| compound | symmetry | system | theory | calculated energy separation between the highest filled and lowest empty states [eV] |
|---|---|---|---|---|
| ordered ZnS₀.₇₅Te₀.₂₅ | Cm | arsenic substituting for sulfur (site 5 of 6), on 1 of 12 sublattice sites | HSE06 hybrid DFT | 0.000 |